aqueous cleavage of the Si-O bond of Si(OH)2-O in the ring Si(OH)2O(Si(OH)2O)3 (a cluster model of SiO2) by HF2⁻, with 3 extra explicit water molecules and 1 M etchant, via an associative route / ωB97M-V/SMD//B3LYP-D4 (remark: this method missed its lab check) / electronic energy of the third intermediate relative to the separated reactants (adduct): -66.7 kJ/mol / electronic energy of the fourth transition state relative to the separated reactants (Si-O breaks): -73.8 kJ/mol / electronic energy of the product complex relative to the separated reactants: -100.6 kJ/mol
aqueous cleavage of the Si-O bond of Si(OH)3-OAs(OH)2 (a cluster model of arsenic-doped oxide) by HF with H3O⁺, associative mechanism, 3 additional explicit waters, preformed etchant complex at 1 mol/L / ωB97M-V/SMD//B3LYP-D4 (remark: this method missed its lab check) / electronic energy of the third intermediate relative to the separated reactants (adduct): -62.7 kJ/mol / electronic energy of the fourth transition state relative to the separated reactants (Si-O breaks): -48.5 kJ/mol / electronic energy of the product complex relative to the separated reactants: -79.6 kJ/mol
Si–O bond cleavage in Si(NH2)(OH)2-OSiH3 (silicon oxynitride cluster model) via acid hydrolysis with H3O⁺ in water, with 3 extra explicit water molecules and 1 M etchant, via an associative route / ωB97M-V/SMD//B3LYP-D4 (remark: this method missed its lab check) / electronic energy of the third intermediate relative to the separated reactants (adduct): -69.1 kJ/mol / electronic energy of the fourth transition state relative to the separated reactants (Si-O breaks): -59.3 kJ/mol / electronic energy of the product complex relative to the separated reactants: -65.1 kJ/mol
the aqueous cleavage of the Si-O bond of SiF3-OPO(OH)2 (a cluster model of phosphosilicate glass) by HF, 3 further explicit waters, etchant at 1 mol/L, associative path / ωB97M-V/SMD//B3LYP-D4 (remark: this method missed its lab check) / electronic energy of the third intermediate relative to the separated reactants (adduct): -89.3 kJ/mol / electronic energy of the fourth transition state relative to the separated reactants (Si-O breaks and H transfer): -83.6 kJ/mol / electronic energy of the product complex relative to the separated reactants: -105.6 kJ/mol